## YHf₂Ir₂ (No. 139), (102) surface
DFT (r2SCAN) results
vacuum work function: 3.24 eV

## ScPt₆Zn (No. 123), (111) surface
DFT (r2SCAN) results
vacuum work function: 4.60 eV

## VNi₄Cu₂Pb (No. 119), (001) surface, without spin polarization
DFT (r2SCAN) results
vacuum work function: 4.12 eV

## KLa₂Te₃ (No. 164), (101̄3) surface
r2SCAN+rVV10 results
vacuum work function: 2.74 eV

## Ba2Ag6As5 (I4/mmm), (107) surface
DFT (r2SCAN) results
vacuum work function: 4.03 eV

## Ta₃Be₂Si (No. 70), (010) surface
DFT (r2SCAN) results
vacuum work function: 4.81 eV

## CrB-type HfPt, (110) surface
DFT (r2SCAN) results
vacuum work function: 4.41 eV

## BaSrScGaSnO₃ (No. 129), (102) surface
DFT (r2SCAN) results
vacuum work function: 2.25 eV